First-principles data

HSE predicts that F on O's site next to Nb on Hf's site in monoclinic HfO2 (P21/c) (charge -1, spin 1/2, on the O site with 3 Hf at a mean 2.08 Å, about C1 symmetry, nucleus: F with 2 Hf at 2.09 to 2.22 Å and 1 Nb at 2.24 Å, part of the defect, 2.24 Å from the atom with the most spin) (remark: this charge is never the stable one) has a net unpaired spin inside the atomic Voronoi polyhedron of 0.015 electrons and a l = 1 component of the spin population in the atom's PAW sphere of 0.001 electrons.
r²SCAN on HSE06 geometries predicts that Al substituting for Si complexed with Al substituting for Si in 4H-SiC (4H polytype, charge -1, spin 1/2, on the hexagonal site of Si and the hexagonal site of Si, about Cs symmetry, nucleus: C with 4 Si at 1.87 to 1.89 Å, 2.99 Å from the atom with the most spin, mean of 2 alike) has a net unpaired spin inside the atomic Voronoi polyhedron of 0.022 electrons.